Formula; Space group; Functional; Remark; Density of states within about 0.2 eV of the Fermi level [states/eV per atom]
RbBi2; Fd-3m; r2SCAN+D3(BJ); doubtful; 0.640